La2C3 (space group I-43d, No. 220), crystal structure from r2SCAN by LAK + Boltzmann transport with a constant mean free path (remark: the same calculation in r2SCAN missed its lab check) → ordinary weak-field Hall coefficient at 295 K (negative if electron-like) -0.814 ×10⁻¹⁰ m³/C
β-LiAl (space group Fd-3m, No. 227) by RPBE + Boltzmann transport with electron-phonon scattering (remark: the same calculation in r2SCAN missed its lab check on Hall coefficients for a constant mean free path) → ordinary weak-field Hall coefficient at 295 K (negative if electron-like) 16.8 ×10⁻¹⁰ m³/C, phonon-limited Hall mobility at 295 K 47 cm²/(V s)
LaNi2In (space group Pmma, No. 51), after r2SCAN structural relaxation, unit cell with b < a < c by PBEsol + Boltzmann transport with a constant relaxation time (remark: the same calculation in r2SCAN missed its lab check on Hall coefficients for a constant mean free path) → ordinary weak-field Hall coefficient at 295 K (negative if electron-like) (field along a) 1.79 ×10⁻¹⁰ m³/C, ordinary weak-field Hall coefficient at 295 K (negative if electron-like) (field along b) -5.64 ×10⁻¹⁰ m³/C, ordinary weak-field Hall coefficient at 295 K (negative if electron-like) (field along c) -0.225 ×10⁻¹⁰ m³/C, ordinary weak-field Hall coefficient at 295 K (negative if electron-like) (averaged over directions) -1.36 ×10⁻¹⁰ m³/C
NaLi5Sn4 (space group R3m), r2SCAN structure by PBEsol + Boltzmann transport with a constant mean free path (remark: the same calculation in r2SCAN missed its lab check) → ordinary weak-field Hall coefficient at 295 K (negative if electron-like) (field along a) -9.33 ×10⁻¹⁰ m³/C, ordinary weak-field Hall coefficient at 295 K (negative if electron-like) (field along c) -3.50 ×10⁻¹⁰ m³/C, ordinary weak-field Hall coefficient at 295 K (negative if electron-like) (averaged over directions) -7.39 ×10⁻¹⁰ m³/C
NiRhAs (space group P4/nmm), r2SCAN structure by r2SCAN + spin-orbit coupling + Boltzmann transport with a constant mean free path (remark: the same calculation in r2SCAN missed its lab check) → ordinary weak-field Hall coefficient at 295 K (negative if electron-like) (field along a) -4.26 ×10⁻¹⁰ m³/C, ordinary weak-field Hall coefficient at 295 K (negative if electron-like) (field along c) 0.767 ×10⁻¹⁰ m³/C, ordinary weak-field Hall coefficient at 295 K (negative if electron-like) (averaged over directions) -2.59 ×10⁻¹⁰ m³/C
HfNiGa (space group P-62m, No. 189), crystal structure from r2SCAN by PBEsol + Boltzmann transport with a constant relaxation time (remark: the same calculation in r2SCAN missed its lab check on Hall coefficients for a constant mean free path; may not be converged; so anisotropic that a polycrystal's value can lie far from the mean; numerically unsure, as it hardly conducts in one direction) → ordinary weak-field Hall coefficient at 295 K (negative if electron-like) (field along a) -0.355 ×10⁻¹⁰ m³/C, ordinary weak-field Hall coefficient at 295 K (negative if electron-like) (field along c) 14.4 ×10⁻¹⁰ m³/C, ordinary weak-field Hall coefficient at 295 K (negative if electron-like) (averaged over directions) 4.57 ×10⁻¹⁰ m³/C
BaPt (space group P6_3/mmc, No. 194), crystal structure from r2SCAN by r2SCAN + Boltzmann transport with a constant relaxation time (remark: this method missed its lab check on Hall coefficients for a constant mean free path; a component's sign depends on the scattering that is assumed) → ordinary weak-field Hall coefficient at 295 K (negative if electron-like) (field along a) 24.4 ×10⁻¹⁰ m³/C, ordinary weak-field Hall coefficient at 295 K (negative if electron-like) (field along c) 5.96 ×10⁻¹⁰ m³/C, ordinary weak-field Hall coefficient at 295 K (negative if electron-like) (averaged over directions) 18.2 ×10⁻¹⁰ m³/C
HfBeSi (space group P63/mmc), r2SCAN structure by HSE06 + Boltzmann transport with a constant mean free path (remark: the same calculation in r2SCAN missed its lab check; a component's sign depends on the scattering that is assumed) → ordinary weak-field Hall coefficient at 295 K (negative if electron-like) (field along a) -1.24 ×10⁻¹⁰ m³/C, ordinary weak-field Hall coefficient at 295 K (negative if electron-like) (field along c) -24.0 ×10⁻¹⁰ m³/C, ordinary weak-field Hall coefficient at 295 K (negative if electron-like) (averaged over directions) -8.82 ×10⁻¹⁰ m³/C
LaMo6S8 (space group R-3), r2SCAN structure by r2SCAN + Boltzmann transport with a constant relaxation time (remark: this method missed its lab check on Hall coefficients for a constant mean free path; so anisotropic that a polycrystal's value can lie far from the mean) → ordinary weak-field Hall coefficient at 295 K (negative if electron-like) (field along a) 11.0 ×10⁻¹⁰ m³/C, ordinary weak-field Hall coefficient at 295 K (negative if electron-like) (field along c) 54.7 ×10⁻¹⁰ m³/C, ordinary weak-field Hall coefficient at 295 K (negative if electron-like) (averaged over directions) 25.6 ×10⁻¹⁰ m³/C
LaRu3Si2 (space group P6/mmm), r2SCAN structure by r2SCAN + Boltzmann transport with a constant mean free path (remark: this method missed its lab check; the mean Hall coefficient's sign depends on the scattering that is assumed; so anisotropic that a polycrystal's value can lie far from the mean) → ordinary weak-field Hall coefficient at 295 K (negative if electron-like) (field along a) 1.85 ×10⁻¹⁰ m³/C, ordinary weak-field Hall coefficient at 295 K (negative if electron-like) (field along c) -16.9 ×10⁻¹⁰ m³/C, ordinary weak-field Hall coefficient at 295 K (negative if electron-like) (averaged over directions) -4.41 ×10⁻¹⁰ m³/C
LaNi2Sn2 (space group P4/nmm), r2SCAN structure by PBEsol + Boltzmann transport with a constant relaxation time (remark: the same calculation in r2SCAN missed its lab check on Hall coefficients for a constant mean free path) → ordinary weak-field Hall coefficient at 295 K (negative if electron-like) (field along a) 2.64 ×10⁻¹⁰ m³/C, ordinary weak-field Hall coefficient at 295 K (negative if electron-like) (field along c) -1.20 ×10⁻¹⁰ m³/C, ordinary weak-field Hall coefficient at 295 K (negative if electron-like) (averaged over directions) 1.36 ×10⁻¹⁰ m³/C
Ir2Si (space group Pnma, No. 62), after r2SCAN structural relaxation, unit cell with b < a < c by LAK + Boltzmann transport with a constant relaxation time (remark: the same calculation in r2SCAN missed its lab check on Hall coefficients for a constant mean free path; a component's sign depends on the scattering that is assumed) → ordinary weak-field Hall coefficient at 295 K (negative if electron-like) (field along a) 4.64 ×10⁻¹⁰ m³/C, ordinary weak-field Hall coefficient at 295 K (negative if electron-like) (field along b) 1.56 ×10⁻¹⁰ m³/C, ordinary weak-field Hall coefficient at 295 K (negative if electron-like) (field along c) 0.863 ×10⁻¹⁰ m³/C, ordinary weak-field Hall coefficient at 295 K (negative if electron-like) (averaged over directions) 2.35 ×10⁻¹⁰ m³/C
WGe2 (space group Pnma, No. 62), after r2SCAN structural relaxation, unit cell with b < a < c by r2SCAN + spin-orbit coupling + Boltzmann transport with a constant relaxation time (remark: the same calculation in r2SCAN missed its lab check on Hall coefficients for a constant mean free path; a component's sign depends on the scattering that is assumed) → ordinary weak-field Hall coefficient at 295 K (negative if electron-like) (field along a) 21.2 ×10⁻¹⁰ m³/C, ordinary weak-field Hall coefficient at 295 K (negative if electron-like) (field along b) -58.7 ×10⁻¹⁰ m³/C, ordinary weak-field Hall coefficient at 295 K (negative if electron-like) (field along c) -15.4 ×10⁻¹⁰ m³/C, ordinary weak-field Hall coefficient at 295 K (negative if electron-like) (averaged over directions) -17.6 ×10⁻¹⁰ m³/C
Ta4N5 (space group I4/m, No. 87), crystal structure from r2SCAN by r2SCAN + spin-orbit coupling + Boltzmann transport with a constant relaxation time (remark: the same calculation in r2SCAN missed its lab check on Hall coefficients for a constant mean free path; so anisotropic that a polycrystal's value can lie far from the mean) → ordinary weak-field Hall coefficient at 295 K (negative if electron-like) (field along a) -1.38 ×10⁻¹⁰ m³/C, ordinary weak-field Hall coefficient at 295 K (negative if electron-like) (field along c) -7.60 ×10⁻¹⁰ m³/C, ordinary weak-field Hall coefficient at 295 K (negative if electron-like) (averaged over directions) -3.46 ×10⁻¹⁰ m³/C
Pd3In (space group Pm-3m), r2SCAN structure by PBEsol + Boltzmann transport with a constant relaxation time (remark: the same calculation in r2SCAN missed its lab check on Hall coefficients for a constant mean free path; the mean Hall coefficient's sign depends on the scattering that is assumed) → ordinary weak-field Hall coefficient at 295 K (negative if electron-like) -0.492 ×10⁻¹⁰ m³/C
Pb2Bi2Te5 (space group P-3m1), r2SCAN structure by PBEsol + Boltzmann transport with a constant relaxation time (remark: the same calculation in r2SCAN missed its lab check on Hall coefficients for a constant mean free path; without dispersion, so weakly bound layers or chains may lie too far apart; its Fermi surface is small, so slight doping could change this greatly; it has a gap, or nearly one, in some functional, so may be no metal; so anisotropic that a polycrystal's value can lie far from the mean) → ordinary weak-field Hall coefficient at 295 K (negative if electron-like) (field along a) -13.7 ×10⁻¹⁰ m³/C, ordinary weak-field Hall coefficient at 295 K (negative if electron-like) (field along c) 218 ×10⁻¹⁰ m³/C, ordinary weak-field Hall coefficient at 295 K (negative if electron-like) (averaged over directions) 63.5 ×10⁻¹⁰ m³/C
LaPd2Ga (space group Pnma), r2SCAN structure, axes c < b < a by LAK + Boltzmann transport with a constant relaxation time (remark: the same calculation in r2SCAN missed its lab check on Hall coefficients for a constant mean free path; a component's sign depends on the scattering that is assumed) → ordinary weak-field Hall coefficient at 295 K (negative if electron-like) (field along a) 5.17 ×10⁻¹⁰ m³/C, ordinary weak-field Hall coefficient at 295 K (negative if electron-like) (field along b) 2.10 ×10⁻¹⁰ m³/C, ordinary weak-field Hall coefficient at 295 K (negative if electron-like) (field along c) 4.89 ×10⁻¹⁰ m³/C, ordinary weak-field Hall coefficient at 295 K (negative if electron-like) (averaged over directions) 4.05 ×10⁻¹⁰ m³/C
Y5Ir3 (space group P6_3/mcm, No. 193), crystal structure from r2SCAN by LAK + Boltzmann transport with a constant mean free path (remark: the same calculation in r2SCAN missed its lab check; the structure isn't fully relaxed; the mean Hall coefficient's sign depends on the scattering that is assumed) → ordinary weak-field Hall coefficient at 295 K (negative if electron-like) (field along a) -5.01 ×10⁻¹⁰ m³/C, ordinary weak-field Hall coefficient at 295 K (negative if electron-like) (field along c) 1.58 ×10⁻¹⁰ m³/C, ordinary weak-field Hall coefficient at 295 K (negative if electron-like) (averaged over directions) -2.81 ×10⁻¹⁰ m³/C
Zr2Si (space group I4/mcm, No. 140), crystal structure from r2SCAN by r2SCAN + spin-orbit coupling + Boltzmann transport with a constant mean free path (remark: the same calculation in r2SCAN missed its lab check; a component's sign depends on the scattering that is assumed; so anisotropic that a polycrystal's value can lie far from the mean) → ordinary weak-field Hall coefficient at 295 K (negative if electron-like) (field along a) -0.158 ×10⁻¹⁰ m³/C, ordinary weak-field Hall coefficient at 295 K (negative if electron-like) (field along c) 8.94 ×10⁻¹⁰ m³/C, ordinary weak-field Hall coefficient at 295 K (negative if electron-like) (averaged over directions) 2.87 ×10⁻¹⁰ m³/C
CaAl2Si2 (space group P-3m1), r2SCAN structure by LAK + Boltzmann transport with a constant mean free path (remark: the same calculation in r2SCAN missed its lab check; its Fermi surface is small, so slight doping could change this greatly; a component's sign depends on the scattering that is assumed; may not be converged; so anisotropic that a polycrystal's value can lie far from the mean) → ordinary weak-field Hall coefficient at 295 K (negative if electron-like) (field along a) -60.2 ×10⁻¹⁰ m³/C, ordinary weak-field Hall coefficient at 295 K (negative if electron-like) (field along c) -73.4 ×10⁻¹⁰ m³/C, ordinary weak-field Hall coefficient at 295 K (negative if electron-like) (averaged over directions) -64.6 ×10⁻¹⁰ m³/C
Pd2Al (space group Pnma, No. 62), after r2SCAN structural relaxation, unit cell with b < a < c by HSE06 + Boltzmann transport with a constant relaxation time (remark: the same calculation in r2SCAN missed its lab check on Hall coefficients for a constant mean free path; the mean Hall coefficient's sign depends on the scattering that is assumed) → ordinary weak-field Hall coefficient at 295 K (negative if electron-like) (field along a) 1.78 ×10⁻¹⁰ m³/C, ordinary weak-field Hall coefficient at 295 K (negative if electron-like) (field along b) -0.293 ×10⁻¹⁰ m³/C, ordinary weak-field Hall coefficient at 295 K (negative if electron-like) (field along c) 1.83 ×10⁻¹⁰ m³/C, ordinary weak-field Hall coefficient at 295 K (negative if electron-like) (averaged over directions) 1.10 ×10⁻¹⁰ m³/C
cubic perovskite SrNbO3 (space group Pm-3m), r2SCAN structure by LAK + Boltzmann transport with a constant relaxation time (remark: the same calculation in r2SCAN missed its lab check on Hall coefficients for a constant mean free path) → ordinary weak-field Hall coefficient at 295 K (negative if electron-like) -3.03 ×10⁻¹⁰ m³/C
TaFeP (space group Pnma, No. 62), after r2SCAN structural relaxation, unit cell with b < a < c by PBEsol + Boltzmann transport with a constant mean free path (remark: the same calculation in r2SCAN missed its lab check) → ordinary weak-field Hall coefficient at 295 K (negative if electron-like) (field along a) -4.46 ×10⁻¹⁰ m³/C, ordinary weak-field Hall coefficient at 295 K (negative if electron-like) (field along b) 1.89 ×10⁻¹⁰ m³/C, ordinary weak-field Hall coefficient at 295 K (negative if electron-like) (field along c) -8.43 ×10⁻¹⁰ m³/C, ordinary weak-field Hall coefficient at 295 K (negative if electron-like) (averaged over directions) -3.67 ×10⁻¹⁰ m³/C
Ni2VGa (space group Fm-3m, No. 225), crystal structure from r2SCAN by HSE06 + Boltzmann transport with a constant relaxation time (remark: the same calculation in r2SCAN missed its lab check on Hall coefficients for a constant mean free path; the lattice has imaginary phonons at 295 K in one or more functionals) → ordinary weak-field Hall coefficient at 295 K (negative if electron-like) 1.60 ×10⁻¹⁰ m³/C
CaCu (space group P2_1/m, No. 11), after r2SCAN structural relaxation, unit cell with b < a < c by HSE06 + Boltzmann transport with a constant relaxation time (remark: the same calculation in r2SCAN missed its lab check on Hall coefficients for a constant mean free path; so anisotropic that a polycrystal's value can lie far from the mean) → ordinary weak-field Hall coefficient at 295 K (negative if electron-like) (averaged over directions) -2.71 ×10⁻¹⁰ m³/C
LaCu2 (space group P6/mmm, No. 191), crystal structure from r2SCAN by HSE06 + Boltzmann transport with a constant mean free path (remark: the same calculation in r2SCAN missed its lab check; the mean Hall coefficient's sign depends on the scattering that is assumed) → ordinary weak-field Hall coefficient at 295 K (negative if electron-like) (field along a) 0.203 ×10⁻¹⁰ m³/C, ordinary weak-field Hall coefficient at 295 K (negative if electron-like) (field along c) -0.212 ×10⁻¹⁰ m³/C, ordinary weak-field Hall coefficient at 295 K (negative if electron-like) (averaged over directions) 0.065 ×10⁻¹⁰ m³/C
Heusler Ni2ZrGa (space group Fm-3m, No. 225), crystal structure from r2SCAN by LAK + Boltzmann transport with a constant mean free path (remark: the same calculation in r2SCAN missed its lab check; the lattice has imaginary phonons at 295 K in one or more functionals; the mean Hall coefficient's sign depends on the scattering that is assumed) → ordinary weak-field Hall coefficient at 295 K (negative if electron-like) -0.201 ×10⁻¹⁰ m³/C
fcc La (space group Fm-3m), r2SCAN structure by PBEsol + Boltzmann transport with a constant relaxation time (remark: the same calculation in r2SCAN missed its lab check on Hall coefficients for a constant mean free path; the structure isn't fully relaxed; the lattice has imaginary phonons at 295 K in one or more functionals) → ordinary weak-field Hall coefficient at 295 K (negative if electron-like) -0.315 ×10⁻¹⁰ m³/C
D8m W5Si3, crystal structure from r2SCAN by LAK + Boltzmann transport with a constant relaxation time (remark: the same calculation in r2SCAN missed its lab check on Hall coefficients for a constant mean free path; a component's sign depends on the scattering that is assumed) → ordinary weak-field Hall coefficient at 295 K (negative if electron-like) (field along a) -2.62 ×10⁻¹⁰ m³/C, ordinary weak-field Hall coefficient at 295 K (negative if electron-like) (field along c) 1.38 ×10⁻¹⁰ m³/C, ordinary weak-field Hall coefficient at 295 K (negative if electron-like) (averaged over directions) -1.28 ×10⁻¹⁰ m³/C
NiPdGe (space group P4/nmm, No. 129), crystal structure from r2SCAN by LAK + Boltzmann transport with a constant mean free path (remark: the same calculation in r2SCAN missed its lab check; the mean Hall coefficient's sign depends on the scattering that is assumed) → ordinary weak-field Hall coefficient at 295 K (negative if electron-like) (field along a) -7.43 ×10⁻¹⁰ m³/C, ordinary weak-field Hall coefficient at 295 K (negative if electron-like) (field along c) -3.17 ×10⁻¹⁰ m³/C, ordinary weak-field Hall coefficient at 295 K (negative if electron-like) (averaged over directions) -6.01 ×10⁻¹⁰ m³/C
HfCoP (space group Pnma, No. 62), after r2SCAN structural relaxation, unit cell with b < a < c by r2SCAN + spin-orbit coupling + Boltzmann transport with a constant relaxation time (remark: the same calculation in r2SCAN missed its lab check on Hall coefficients for a constant mean free path; its Fermi surface is small, so slight doping could change this greatly) → ordinary weak-field Hall coefficient at 295 K (negative if electron-like) (field along a) -223 ×10⁻¹⁰ m³/C, ordinary weak-field Hall coefficient at 295 K (negative if electron-like) (field along b) 18.1 ×10⁻¹⁰ m³/C, ordinary weak-field Hall coefficient at 295 K (negative if electron-like) (field along c) 141 ×10⁻¹⁰ m³/C, ordinary weak-field Hall coefficient at 295 K (negative if electron-like) (averaged over directions) -21.3 ×10⁻¹⁰ m³/C
LaPt2Ge2 (space group P2_1/c, No. 14), crystal structure from r²SCAN, cell edges b, c, a in order of increasing length by HSE06 + Boltzmann transport with a constant mean free path (remark: the same calculation in r2SCAN missed its lab check; so anisotropic that a polycrystal's value can lie far from the mean) → ordinary weak-field Hall coefficient at 295 K (negative if electron-like) (averaged over directions) 0.643 ×10⁻¹⁰ m³/C